Within HSE06-D3//r2SCAN+rVV10, the H$_2$O$_2$ adsorption complex on OH-covered amorphous InGaZnO$_4$, with 6.9 OH groups/nm² (coverage 0.86 per nm², intact) (remark: not checked against measurements; one small patch, and a learned potential made the glass; the surface is metastable, as it has a lower form) is found to have an adsorption energy (negative if bound) of -1.09 eV. Interstitial F next to interstitial H in α-quartz SiO2 [P3221] (in its lowest form at each charge) was studied in HSE06 (remark: one charge would lose its carrier to a band; not checked against measurements), where its transition level above valence band (+1/0) equals -0.04 eV, its pressure coefficient of the transition level's height above the valence band (+1/0) equals 142 meV/GPa and its pressure coefficient of the transition level's depth below the conduction band (+1/0) equals -37 meV/GPa. A Zr atom (in C6H18N3Zr; bonded to 3 N, and to 2 O of the surface) of reacted Zr(NMe2)4 (split into C6H18N3Zr (on Hf and O) and C2H7N (with H from the slab, with no bond to the surface)) on hydroxyl-covered monoclinic HfO$_2$($\bar{1}$11) with OH densities of 2.3 nm⁻² (terminal) and 2.3 nm⁻² (bridging) (coverage 0.76 per nm²) was studied in PBEsol ΔSCF on r2SCAN+rVV10 geometries (remark: not checked against measurements; other products may be lower; less sure for a transition metal in a compound), where its core-level Zr 3d5/2 binding-energy shift (relative to Zr bonded to 4 N in gaseous Zr(NMe2)4) equals 0.53 eV.